DFT results

Formula; System; Method; Remark; Binding energy relative to an isolated NH radical (positive if bound) with the Fermi level at the valence band maximum of amorphous InGaZnO₄ [eV]; Binding energy E_B w.r.t. an isolated NH radical (E_F = (E_C + E_V)/2 in a-InGaZnO₄, positive means bound) [eV]
V_O–NH complex near the a-SiO₂/a-InGaZnO₄ interface (model 2); 1.3 Å into the amorphous InGaZnO4 from interface 2; hybrid DFT (HSE06); "one site in one model; a lower structure may be missing; the passivant doesn't stay bonded at the defect; includes a wider rearrangement of the stack; an unsure charge correction; not checked against measurements"; 10.88; 5.63